First-principles data

PBE gives GeSi2N4 (P21/m) (+1.6% biaxial strain in the (001) plane) (remark: doubtful) a strain energy per atom of 6.944 meV per atom.

PET-OMat-S (machine-learned potential) predicts that V5B2Si (I4/mcm) (-0.8% biaxial strain in the (100) plane) has a strain energy per atom of 2.275 meV per atom and an average in-plane stress (tensile positive) of -4.056 GPa.

LDA predicts that YSeH (P-6m2) (+1.2% uniaxial strain along [11-20]) has a strain energy per atom of 1.149 meV per atom and a uniaxial normal stress (compression negative) of 2.014 GPa.

LDA predicts that B20 FeSi (+2% biaxial strain in the (111) plane) has a strain energy per atom of 13.20 meV per atom and an average in-plane stress (tensile positive) of 9.738 GPa.

MACE-MPA-0 (machine-learned potential) predicts that LiFe6Ge3Si (R3m) (-3.6% uniaxial strain along [0001]) has a strain energy per atom of 10.40 meV per atom and a uniaxial normal stress (compression negative) of -7.704 GPa.

PBEsol gives GaAlN2 (P3m1) (+1% uniaxial strain along [11-20]) a strain energy per atom of 0.987 meV per atom and a uniaxial normal stress (compression negative) of 2.980 GPa.

GFN1-xTB (tight binding) gives rutile TiO2 (+1.2% biaxial strain in the (100) plane) a strain energy per atom of 2.160 meV per atom and an average in-plane stress (tensile positive) of 3.127 GPa.

PET-OMAD-S (machine-learned potential) predicts that Li7NbO6 (R3) (+3% biaxial strain in the (10-10) plane, other dimensions held) has a strain energy per atom of 10.88 meV per atom and an average in-plane stress (tensile positive) of 5.908 GPa.

PW91 gives SnPbGe2 (P-4m2) (-1.5% biaxial strain in the (110) plane, other dimensions held) a strain energy per atom of 3.885 meV per atom and an average in-plane stress (tensile positive) of -1.408 GPa.

PBEsol predicts that ilmenite-type MgSnO3 (-0.75% uniaxial strain along [0001]) has a strain energy per atom of 0.467 meV per atom and a uniaxial normal stress (compression negative) of -1.460 GPa.

PET-OMAD-S (machine-learned potential) gives Sr2Ca2As2O (Cmm2) (+2% biaxial strain in the (100) plane, other dimensions held) a strain energy per atom of 7.361 meV per atom and an average in-plane stress (tensile positive) of 2.302 GPa.

SevenNet-l3i5 (machine-learned potential) predicts that antiperovskite Co3InN (+1% uniaxial strain along [111]) has a strain energy per atom of 0.330 meV per atom and a uniaxial normal stress (compression negative) of 0.931 GPa.